* vitreous GeSe, reaction Ge-Se + CH3OH → Ge-OCH3 + H-Se of one molecule with one Ge-Se bond, at one 2.42 Å bond picked as typical, with the attacked Ge bonded to 3 Se and 1 Ge, and the leaving Se to 2 Ge at an angle of 93° to the bond: rev-vdW-DF2 on r²SCAN+rVV10 geometries (remark: not checked against measurements; a learned potential made the glass) energy of the molecule beside the bond before it reacts (relative to the free gas and the empty glass) 1.06 eV
* borophosphosilicate glass (BPSG) with 3 B and 2 P atoms per 14 Si atoms (Si28B6P4O75 cell), reaction P-O + HBr → P-Br + H-O of one molecule with one P-O bond, at one 1.56 Å bond picked as typical, with the attacked P bonded to 4 O, and the leaving O to 1 P and 1 Si at an angle of 143° to the bond: PBE0-D3(BJ) on r²SCAN+rVV10 geometries (remark: not checked against measurements; the glass is a bond-switching model; includes a lasting rearrangement of the glass) energy of the molecule beside the bond before it reacts (relative to the free gas and the empty glass) -0.44 eV
* amorphous hydrogenated silicon-rich nitride (SiN:H) with 13 atomic percent hydrogen (simulation cell Si52N56H16), reaction Si-N + HCl → Si-Cl + H-N of one molecule with one Si-N bond, at one 1.76 Å bond picked for a low transition state, with the attacked Si bonded to 3 N and 1 Si, and the leaving N to 3 Si at angles of 106° and 117° to the bond: r²SCAN on r²SCAN+rVV10 geometries (remark: not checked against measurements; the glass is a bond-switching model) energy of the molecule beside the bond before it reacts (relative to the free gas and the empty glass) -0.09 eV
* amorphous SiO_x (x = 1.75) in a supercell of composition Si40O70, reaction Si-O + HBr → Si-Br + H-O of one molecule with one Si-O bond, at one 1.63 Å bond picked as typical, with the attacked Si bonded to 4 O, and the leaving O to 2 Si at an angle of 137° to the bond: r²SCAN+rVV10 (remark: not checked against measurements; the glass is a bond-switching model) energy of the molecule beside the bond before it reacts (relative to the free gas and the empty glass) -0.16 eV
* vitreous LaAlO3, reaction Al-O + H2O → Al-OH + H-O of one molecule with one Al-O bond, at one 1.73 Å bond picked as typical, with the attacked Al bonded to 4 O, and the leaving O to 2 Al and 2 La at angles of 84°, 118° and 131° to the bond: PBE0-D3(BJ) on r²SCAN+rVV10 geometries (remark: not checked against measurements; a learned potential made the glass; other bonds change too; the search is unsure in glasses with a metal) energy of the molecule beside the bond before it reacts (relative to the free gas and the empty glass) -0.38 eV
* amorphous Nb2O5, reaction Nb-O + H2S → Nb-SH + H-O of one molecule with one Nb-O bond, at one 3.39 Å bond picked for a low transition state, with the attacked Nb bonded to 5 O, and the leaving O to 2 Nb at angles of 113° and 134° to the bond: rev-vdW-DF2 on r²SCAN+rVV10 geometries (remark: not checked against measurements; a learned potential made the glass; other bonds change too; the search is unsure in glasses with a metal; counted from a lower form of the glass) energy of the molecule beside the bond before it reacts (relative to the free gas and the empty glass) -0.23 eV
* amorphous Si2N2O, reaction Si-N + CH3OH → Si-OCH3 + H-N of one molecule with one Si-N bond, at one 1.73 Å bond picked for a low transition state, with the attacked Si bonded to 1 O and 3 N, and the leaving N to 3 Si at angles of 93° and 156° to the bond: r²SCAN on r²SCAN+rVV10 geometries (remark: not checked against measurements; a learned potential made the glass; other bonds change too) energy of the molecule beside the bond before it reacts (relative to the free gas and the empty glass) 0.39 eV
* vitreous InGaZnO4, reaction Zn-O + NH3 → Zn-NH2 + H-O of one molecule with one Zn-O bond, at one 1.97 Å bond picked as typical, with the attacked Zn bonded to 5 O, and the leaving O to 1 Ga, 1 Zn and 1 In at angles of 99° and 126° to the bond: PBE0-D3(BJ) on r²SCAN+rVV10 geometries (remark: not checked against measurements; a learned potential made the glass; other bonds change too; the search is unsure in glasses with a metal) energy of the molecule beside the bond before it reacts (relative to the free gas and the empty glass) 0.72 eV